As measured, bulk Ta2O5 (phase not stated) has a band gap of 4.0 eV (approximate). At the HSE06@PBE level, the (010) facet of Ta2O5 (tantalum pentoxide) (space group Cmmm) (19.7 Å film) shows a computed electronic band gap of 2.79 eV.
According to DFT-PBE, the AlGa3As4(010) surface (space group Cm) (8.1 Å film) has a surface energy σ of 0.51 J/m2.
According to DFT-PBE, the (110) surface of TiRuNiAl (space group P4mm) (4.3 Å film) has a work function Φ of 4.65 eV.
According to DFT (r2SCAN), a neutral Hf-site vacancy (site 3 of 3) in TiHf3C2N2 (space group R3m) (32-atom cell) has an electronic DOS in a window of about ±0.4 eV centered on the Fermi energy of 0.168 states/eV per atom.
According to DFT (LDA), a nanosheet of FeCdBr4 (space group C2/m) (1 layer) has a computed electronic band gap of 0.00 eV.
At the DFT-PBEsol level, a neutral C-site vacancy in Ti5C2N3 (space group C2/m) (30-atom cell) shows an average displacement of first-nearest-neighbor atoms away from the defect site of 0.103 angstrom and a max. displacement of host atoms of 0.109 angstrom.
In experiments on SrF2 (Fm-3m), the ionisation energy is 10.96 eV (printed as work function, Fermi energy plus half the gap). According to HSEsol, the cubic strontium fluoride(111) surface (6.7 Å film) has an ionisation energy of 9.35 eV.
Experiment gives AlP (phase not stated) a smallest direct gap of 3.62 eV (77 K). At the hybrid DFT (HSE06) level, wurtzite AlP (space group P63mc) shows a computed minimum direct band gap of 3.231 eV.
In the lab, ZnCO3 (R-3c) shows a refractive index of 1.7 and a size of the birefringence of 0.23 (smithsonite, at 589 nm). According to DFT (r2SCAN), smithsonite (ZnCO3) (space group R-3c) has an average high-frequency dielectric constant of 3.237, a zero-frequency electronic refractive index (directional average) of 1.799 and a Δn (n_e − n_o) of -0.226.
At the DFT (r2SCAN) level, TiGeSi (space group F222) shows an enthalpy of formation of -0.44 eV per atom.
According to DFT (r2SCAN), N substituting for C (site 5 of 6) in TaTi2Si3C6 (space group P3m1) (16.7% N) (remark: doubtful) has an electronic DOS in a window of about ±0.4 eV centered on the Fermi energy of 0.170 states/eV per atom.
At the r2SCAN+rVV10 level, the RuGe(110) surface (space group Pm-3m) (12.7 Å film) (remark: doubtful: it includes the strain energy of another functional's geometry) shows a surface energy σ of 1.65 J/m2.